We ran r2SCAN on the (001) Ru7Ta16 surface in #139 (remark: on (001), with the saddle 0.57 eV below the gas) and found that its kinetic barrier to dissociative adsorption of H2 gas with the r2SCAN meta-GGA is 0 eV.
We ran r2SCAN on the (0001) Nb3Ga2O8 surface in #186 (remark: on the first side of (0001), next to Ga and O) and found that its kinetic barrier to dissociative adsorption of H2 gas with the r2SCAN meta-GGA is 0.32 eV, its r2SCAN transition-state energy for H2 dissociation is 0.32 eV and its r2SCAN energy of H2 fragments coadsorbed on neighboring sites is -1.12 eV.
When the (001) surface of HfZr2TiSi6Se2 in Pmma is calculated with r2SCAN (remark: on the first side of (001), next to Se and Zr), the kinetic barrier to dissociative adsorption of H2 gas with the r2SCAN meta-GGA is 2.09 eV, the r2SCAN energy of H2 fragments coadsorbed on neighboring sites is 1.83 eV and the r2SCAN transition-state energy for H2 dissociation is 2.09 eV.
We ran r2SCAN on the (0001) Ta6Ba7O21 surface in #166 (remark: on (0001), next to Ba, O and Ta) and found that its kinetic barrier to dissociative adsorption of H2 gas with the r2SCAN meta-GGA is 2.05 eV, its kinetic barrier to dissociation of surface-bound H2 with the r2SCAN meta-GGA is 2.16 eV and its r2SCAN transition-state energy for H2 dissociation is 2.05 eV.
When the (100) half-Heusler SnPtZr surface is calculated with the study of a molecule's splitting in DFT (r2SCAN, on a path from the gas that only a learned potential relaxed) (remark: on (100)), the kinetic barrier to dissociative adsorption of H2 gas with the r2SCAN meta-GGA is 0 eV.
We ran r2SCAN on the (101) Ti2RhSe4 surface in #12 (remark: on (101), nearest to Rh) and found that its kinetic barrier to dissociative adsorption of H2 gas with the r2SCAN meta-GGA is 1.31 eV.
We ran r2SCAN on the (101) Zn7CdRh8Sb8 surface in #71 (remark: on the Rh side of (101), with the saddle 0.39 eV below the gas) and found that its kinetic barrier to dissociative adsorption of H2 gas with the r2SCAN meta-GGA is 0 eV.
We ran r2SCAN on the (114) surface of Mg8TiHg7 in P4/mmm (remark: on (114), with the saddle 0.31 eV below the gas) and found that its kinetic barrier to dissociative adsorption of H2 gas with the r2SCAN meta-GGA is 0 eV.
When the (0001) surface of Ir5Pt2 in R-3m is calculated with r2SCAN (remark: on (0001), nearest to Pt), the kinetic barrier to dissociative adsorption of H2 gas with the r2SCAN meta-GGA is 0.01 eV.
We ran r2SCAN on the (010) In14Ba13OSe12 surface in #8 (remark: on the Ba2Se side of (010), next to Ba and O) and found that its kinetic barrier to dissociative adsorption of H2 gas with the r2SCAN meta-GGA is 0.09 eV, its kinetic barrier to dissociation of surface-bound H2 with the r2SCAN meta-GGA is 0.19 eV, its r2SCAN transition-state energy for H2 dissociation is 0.09 eV and its r2SCAN energy of H2 fragments coadsorbed on neighboring sites is -0.21 eV.
When the (111) surface of tulameenite (CuPt2Fe) is calculated with r2SCAN (remark: on (111), nearest to Pt), the kinetic barrier to dissociative adsorption of H2 gas with the r2SCAN meta-GGA is 0.02 eV and the r2SCAN transition-state energy for H2 dissociation is 0.02 eV.
When the (100) InZnGeAs3 surface in #8 is calculated with r2SCAN (remark: on the InAs side of (100), next to As and In), the kinetic barrier to dissociative adsorption of H2 gas with the r2SCAN meta-GGA is 0.86 eV, the r2SCAN energy of H2 fragments coadsorbed on neighboring sites is 0.18 eV and the r2SCAN transition-state energy for H2 dissociation is 0.86 eV.
We ran r2SCAN on the (110) surface of Ni2PtAl2Ge in P4/mmm (remark: on (110), nearest to Pt) and found that its kinetic barrier to dissociative adsorption of H2 gas with the r2SCAN meta-GGA is 0.52 eV and its r2SCAN transition-state energy for H2 dissociation is 0.52 eV.
We ran r2SCAN on the (10-12) Al2PtNi2Si surface in #164 (remark: on (10−12), nearest to Ni) and found that its kinetic barrier to dissociative adsorption of H2 gas with the r2SCAN meta-GGA is 0.29 eV, its r2SCAN transition-state energy for H2 dissociation is 0.29 eV and its r2SCAN energy of H2 fragments coadsorbed on neighboring sites is -0.12 eV.
We ran r2SCAN on the (101) MnBa3O5 surface in #140 (remark: on (101), with the saddle 0.05 eV below the gas) and found that its kinetic barrier to dissociative adsorption of H2 gas with the r2SCAN meta-GGA is 0 eV.
We ran r2SCAN on the (010) surface of Y-124 (Cu4YBa2O8) (remark: on the CuO2 side of (010), next to Cu and O) and found that its kinetic barrier to dissociative adsorption of H2 gas with the r2SCAN meta-GGA is 0.51 eV, its r2SCAN transition-state energy for H2 dissociation is 0.51 eV and its r2SCAN energy of H2 fragments coadsorbed on neighboring sites is 0.03 eV.
When the (001) Hg3Nb3Ta12N7 surface in #12 is calculated with r2SCAN (remark: on (001), next to Hg), the kinetic barrier to dissociative adsorption of H2 gas with the r2SCAN meta-GGA is 1.23 eV, the r2SCAN energy of H2 fragments coadsorbed on neighboring sites is 0.71 eV and the r2SCAN transition-state energy for H2 dissociation is 1.23 eV.
We ran r2SCAN on the (110) AlY3O6 surface in #36 (remark: on (110), next to O and Y) and found that its kinetic barrier to dissociative adsorption of H2 gas with the r2SCAN meta-GGA is 0.34 eV, its kinetic barrier to dissociation of surface-bound H2 with the r2SCAN meta-GGA is 0.47 eV, its r2SCAN transition-state energy for H2 dissociation is 0.34 eV and its r2SCAN energy of H2 fragments coadsorbed on neighboring sites is -0.13 eV.
We ran r2SCAN on the (210) ScSi surface in #62 (remark: on (210), next to Sc) and found that its kinetic barrier to dissociative adsorption of H2 gas with the r2SCAN meta-GGA is 0.22 eV, its kinetic barrier to dissociation of surface-bound H2 with the r2SCAN meta-GGA is 0.47 eV and its r2SCAN transition-state energy for H2 dissociation is 0.22 eV.
When the (111) Mg3Y6O2N2Se6F2 surface in #2 is calculated with r2SCAN (remark: on (111), next to N and Y), the kinetic barrier to dissociative adsorption of H2 gas with the r2SCAN meta-GGA is 0.35 eV, the kinetic barrier to dissociation of surface-bound H2 with the r2SCAN meta-GGA is 0.49 eV, the r2SCAN transition-state energy for H2 dissociation is 0.35 eV and the r2SCAN energy of H2 fragments coadsorbed on neighboring sites is 0.04 eV.
When the (010) double perovskite TaYSr2O6 surface is calculated with r2SCAN (remark: on (010), with the saddle 0.15 eV below the gas), the kinetic barrier to dissociative adsorption of H2 gas with the r2SCAN meta-GGA is 0 eV.
When the (0001) ZnCaNaSiC6 surface in #156 is calculated with r2SCAN (remark: on the Na side of (0001), nearest to Na and Si), the kinetic barrier to dissociative adsorption of H2 gas with the r2SCAN meta-GGA is 0.7 eV, the r2SCAN transition-state energy for H2 dissociation is 0.70 eV and the r2SCAN energy of H2 fragments coadsorbed on neighboring sites is 0.57 eV.
When the (0001) Hf5Hg4N4 surface in #187 is calculated with r2SCAN (remark: on (0001), next to Hg), the kinetic barrier to dissociative adsorption of H2 gas with the r2SCAN meta-GGA is 1.81 eV, the r2SCAN energy of H2 fragments coadsorbed on neighboring sites is 1.35 eV and the r2SCAN transition-state energy for H2 dissociation is 1.81 eV.
When the (0001) Tl4Zr2Sc2C3 surface in #164 is calculated with r2SCAN (remark: on (0001), next to Tl), the kinetic barrier to dissociative adsorption of H2 gas with the r2SCAN meta-GGA is 1.58 eV, the r2SCAN transition-state energy for H2 dissociation is 1.58 eV and the r2SCAN energy of H2 fragments coadsorbed on neighboring sites is 1.03 eV.
We ran r2SCAN on the (010) TaSr2N3 surface in #15 (remark: on (010), with the saddle 0.06 eV below the gas) and found that its kinetic barrier to dissociative adsorption of H2 gas with the r2SCAN meta-GGA is 0 eV.
When the (110) Rh4Sc3MgTe4 surface in #215 is calculated with the study of a molecule's splitting in DFT (r2SCAN, on a path from the gas that only a learned potential relaxed) (remark: on the MgScRh2Te2 side of (110)), the kinetic barrier to dissociative adsorption of H2 gas with the r2SCAN meta-GGA is 0 eV.
When the (100) surface of PtBiSb in P213 is calculated with r2SCAN (remark: on (100), next to Pt), the kinetic barrier to dissociative adsorption of H2 gas with the r2SCAN meta-GGA is 0.4 eV, the r2SCAN transition-state energy for H2 dissociation is 0.40 eV and the r2SCAN energy of H2 fragments coadsorbed on neighboring sites is 0.33 eV.
When the (100) surface of Hg2SnGeAs4 in I-4 is calculated with r2SCAN (remark: on (100), next to Ge and Hg), the kinetic barrier to dissociative adsorption of H2 gas with the r2SCAN meta-GGA is 0.55 eV and the r2SCAN transition-state energy for H2 dissociation is 0.55 eV.
We ran r2SCAN on the (010) TiHfSi3Se surface in #63 (remark: on (010), next to Hf and Se) and found that its kinetic barrier to dissociative adsorption of H2 gas with the r2SCAN meta-GGA is 2.16 eV, its r2SCAN transition-state energy for H2 dissociation is 2.16 eV and its r2SCAN energy of H2 fragments coadsorbed on neighboring sites is 1.87 eV.
When the (001) surface of Mg4Ga2N in I41/amd is calculated with r2SCAN (remark: on the Mg2N side of (001), nearest to Mg and N), the kinetic barrier to dissociative adsorption of H2 gas with the r2SCAN meta-GGA is 0.62 eV and the r2SCAN transition-state energy for H2 dissociation is 0.62 eV.
When the (001) Bi2Ta4Hf2Na surface in #47 is calculated with r2SCAN (remark: on (001), nearest to Bi and Hf), the kinetic barrier to dissociative adsorption of H2 gas with the r2SCAN meta-GGA is 0.72 eV and the r2SCAN transition-state energy for H2 dissociation is 0.72 eV.
When the (100) Cu5Ni4Mg9Sb9 surface in #119 is calculated with r2SCAN (remark: on (100), nearest to Ni), the kinetic barrier to dissociative adsorption of H2 gas with the r2SCAN meta-GGA is 0.1 eV.